DFT results

According to the study of adsorption in HSE06+D4 (starting from r2SCAN's structures), the (001) Ac3Mg2Au3In surface (Amm2, orthorhombic) (remark: on one of two sides that nearly tie) has a H adsorption energy (HSE06+D4) of -0.48 eV and a ΔΔE_ads(H − CO) with the D4-corrected HSE06 hybrid functional of 0.86 eV. According to the study of adsorption in HSE06+D4 (starting from r2SCAN's structures), the (11-21) Sc3CuAl3Si2 surface (P-62m, hexagonal) (remark: on one of two sides that nearly tie) has a H adsorption energy (HSE06+D4) of -0.81 eV and a ΔΔE_ads(H − CH3) with the D4-corrected HSE06 hybrid functional of -0.47 eV. According to the study of adsorption in HSE06+D4 (starting from r2SCAN's structures), the (0001) hexagonal tantalum diboride surface has a H adsorption energy (HSE06+D4) of -1.208 eV. According to the study of adsorption in HSE06+D4 (starting from r2SCAN's structures), the (100) ZrRh3B surface (Pm-3m, cubic) has a H adsorption energy (HSE06+D4) of -0.70 eV. At the the study of adsorption in HSE06+D4 (starting from r2SCAN's structures) level, the (0001) Mo2Ge2C surface (P6_3/mmc, hexagonal) shows a H adsorption energy (HSE06+D4) of -0.51 eV, a Cl adsorption energy (HSE06+D4) of -1.00 eV and an E_ads(H) − E_ads(Cl) (HSE06+D4) of 0.49 eV. According to the study of adsorption in HSE06+D4 (starting from r2SCAN's structures), the (110) surface of Ta2ReOs (Fm-3m) has a H adsorption energy (HSE06+D4) of -1.28 eV. At the the study of adsorption in HSE06+D4 (starting from r2SCAN's structures) level, the (110) surface of ZnBeO2 (I-42d) (slab: large) shows a H adsorption energy (HSE06+D4) of 1.11 eV. According to the study of adsorption in HSE06+D4 (starting from r2SCAN's structures), the (131) Zr5TiN6 surface (C2/m, monoclinic) has a H adsorption energy (HSE06+D4) of -0.32 eV, a S adsorption energy (HSE06+D4) of -1.93 eV and an E_ads(H) − E_ads(S) (HSE06+D4) of 1.61 eV. According to the study of adsorption in HSE06+D4 (starting from r2SCAN's structures), the (110) Ta4GaB surface (P4/mcc, tetragonal) has a H adsorption energy (HSE06+D4) of -1.159 eV. According to the study of adsorption in HSE06+D4 (starting from r2SCAN's structures), the (103) TmNi2Si2 surface (I4/mmm, tetragonal) has a H adsorption energy (HSE06+D4) of -0.58 eV, a CO adsorption energy (HSE06+D4) of -1.46 eV and a ΔΔE_ads(H − CO) with the D4-corrected HSE06 hybrid functional of 0.88 eV. At the the study of adsorption in HSE06+D4 (starting from r2SCAN's structures) level, the (110) inverse trirutile Cr2TeO6 surface shows a H adsorption energy (HSE06+D4) of -2.76 eV. According to the study of adsorption in HSE06+D4 (starting from r2SCAN's structures), the (102) ScNi4P3 surface (P4/mmm, tetragonal) has a H adsorption energy (HSE06+D4) of 0.24 eV, a CO adsorption energy (HSE06+D4) of -1.44 eV and a ΔΔE_ads(H − CO) with the D4-corrected HSE06 hybrid functional of 1.68 eV. According to the study of adsorption in HSE06+D4 (starting from r2SCAN's structures), the (301) Pd8Ge surface (I4/mmm, tetragonal) has a H adsorption energy (HSE06+D4) of -0.94 eV, a S adsorption energy (HSE06+D4) of -1.90 eV and an E_ads(H) − E_ads(S) (HSE06+D4) of 0.96 eV. At the the study of adsorption in HSE06+D4 (starting from r2SCAN's structures) level, the (110) Ag2MgGeS4 surface (I-4, tetragonal) shows a H adsorption energy (HSE06+D4) of 0.76 eV. At the the study of adsorption in HSE06+D4 (starting from r2SCAN's structures) level, the (31-1) surface of Sc2Ti2N3 (C2/m) shows a H adsorption energy (HSE06+D4) of -1.08 eV. According to the study of adsorption in HSE06+D4 (starting from r2SCAN's structures), the (211) La2PdCu3 surface (Pmma, orthorhombic) has a H adsorption energy (HSE06+D4) of -0.727 eV, a CO adsorption energy (HSE06+D4) of -1.26 eV and a ΔΔE_ads(H − CO) with the D4-corrected HSE06 hybrid functional of 0.53 eV. According to the study of adsorption in HSE06+D4 (starting from r2SCAN's structures), the (10-1) Zr5TaC6 surface (C2/m, monoclinic) has a H adsorption energy (HSE06+D4) of -0.54 eV, an OH adsorption energy (HSE06+D4) of -0.18 eV and a ΔΔE_ads(H − OH) with the D4-corrected HSE06 hybrid functional of -0.37 eV. At the the study of adsorption in HSE06+D4 (starting from r2SCAN's structures) level, the (001) surface of Nb4As3 (Cmcm) shows a H adsorption energy (HSE06+D4) of -1.04 eV. At the the study of adsorption in HSE06+D4 (starting from r2SCAN's structures) level, the (100) surface of Ti3TaC4 (Pm-3m) shows a H adsorption energy (HSE06+D4) of -0.39 eV, a N adsorption energy (HSE06+D4) of 0.00 eV and an E_ads(H) − E_ads(N) (HSE06+D4) of -0.40 eV. According to the study of adsorption in HSE06+D4 (starting from r2SCAN's structures), the (100) surface of Ti3TlC (Pm-3m) has a H adsorption energy (HSE06+D4) of -1.10 eV. According to the study of adsorption in HSE06+D4 (starting from r2SCAN's structures), the (10-1) ScTi4N6 surface (C2/m, monoclinic) has a H adsorption energy (HSE06+D4) of -0.53 eV, a Cl adsorption energy (HSE06+D4) of -1.57 eV and an E_ads(H) − E_ads(Cl) (HSE06+D4) of 1.04 eV. According to the study of adsorption in HSE06+D4 (starting from r2SCAN's structures), the (001) surface of Ti2N (P4/nmm) has a H adsorption energy (HSE06+D4) of -1.04 eV, an OH adsorption energy (HSE06+D4) of -2.01 eV and a ΔΔE_ads(H − OH) with the D4-corrected HSE06 hybrid functional of 0.97 eV. At the the study of adsorption in HSE06+D4 (starting from r2SCAN's structures) level, the (010) CaLaCu3 surface (Cmcm, orthorhombic) shows a H adsorption energy (HSE06+D4) of -0.52 eV. At the the study of adsorption in HSE06+D4 (starting from r2SCAN's structures) level, the (011) CaMo5O8 surface (P2_1/c, monoclinic) shows a H adsorption energy (HSE06+D4) of -0.71 eV. According to the study of adsorption in HSE06+D4 (starting from r2SCAN's structures), the (10-10) Ti2GaC MAX phase surface (P6_3/mmc, hexagonal) has a H adsorption energy (HSE06+D4) of -0.869 eV. According to the study of adsorption in HSE06+D4 (starting from r2SCAN's structures), the (11-20) CdZn3O4 surface (P3m1, trigonal) (remark: at this coverage) has a H adsorption energy (HSE06+D4) of -0.324 eV. According to the study of adsorption in HSE06+D4 (starting from r2SCAN's structures), the (101) Ag2HgGeTe4 surface (I-4, tetragonal) (remark: at this coverage) has a H adsorption energy (HSE06+D4) of 0.77 eV. At the the study of adsorption in HSE06+D4 (starting from r2SCAN's structures) level, the (011) Ti4V3Mn5 surface (Amm2, orthorhombic) (remark: on one of two sides that nearly tie) shows a H adsorption energy (HSE06+D4) of -1.08 eV. At the the study of adsorption in HSE06+D4 (starting from r2SCAN's structures) level, the (001) surface of ScInS3 (I41/amd) (slab: large) (remark: at this coverage) shows a H adsorption energy (HSE06+D4) of 0.94 eV. According to the study of adsorption in HSE06+D4 (starting from r2SCAN's structures), the (11-20) ZnInAsSe surface (R3m, rhombohedral) has a H adsorption energy (HSE06+D4) of 0.54 eV. According to the study of adsorption in HSE06+D4 (starting from r2SCAN's structures), the (001) CaRh3 surface (C2/m, monoclinic) has a H adsorption energy (HSE06+D4) of -0.81 eV. At the the study of adsorption in HSE06+D4 (starting from r2SCAN+rVV10's structures) level, the (100) Cu2GaAlTe4 surface (I-4, tetragonal) shows a H adsorption energy (HSE06+D4) of -0.55 eV.